Simulation summary

## Si(100)-(2×1):Cl with one Cl on each dimer atom, etch step (*Ge)(*Si)SiCl2 + Cl(g) → (*Si)SiCl3 + *Ge• (Cl• breaking the Si-Ge back bond, from the Si side; once the site has reacted with 1 Cl2; Ge in place of one of the site's Si neighbours), A = 1.18 nm² per surface cell
HSE06-D3(BJ)//r2SCAN+rVV10 with a ωB97M-V cluster correction results
remark: r2SCAN+rVV10 missed its lab check on barriers; includes the strain of a crowded layer; semilocal DFT tends to lower or remove radicals' barriers
activation barrier (from the adsorbed state): 0.06 eV
reverse barrier: 2.59 eV

## α-cristobalite SiO2(101) with 4.9 single silanols per nm², reaction O-SiH2(NHtBu)* + H → O-SiH2* + tBuNH2 (ligand's removal by a hydrogen atom; following O-H* + SiH2(NHtBu)2 → O-SiH2(NHtBu)* + tBuNH2; the grafted Si is bonded to one O of the surface), 1.63 nm² cell
HSE06-D3(BJ)//r2SCAN+rVV10 results
remark: not checked against measurements; the saddle covers only part of the step
activation barrier (from the adsorbed state): 0.47 eV
transition-state energy (relative to the separated reactants): 0.44 eV
reverse barrier (from the adsorbed products): 0.10 eV
overall barrier (largest rise from any state to a later one, desorption included): 0.57 eV